Simulation summary

crystal	space group	case	theory	result
Ti₄AgIn₃	Fmmm	Zn incorporated on the In sublattice (next to 4 Ag and 8 Ti), 1 in 12	r²SCAN	unit cell dimension a 5.867 Å; lattice constant b 5.871 Å; c-axis lattice parameter 16.89 Å; average distance from the impurity site to the 12 nearest atoms 2.891 Å; atomic volume change ΔΩ/Ω0 -1.190 %
BaGaP₂O₈	C2/m	Se incorporated on the P sublattice, 1 in 8	r²SCAN	unit cell dimension a 8.135 Å; lattice constant b 5.201 Å; c-axis lattice parameter 7.778 Å; average distance from the impurity site to the 4 nearest atoms 1.641 Å; atomic volume change ΔΩ/Ω0 0.872 %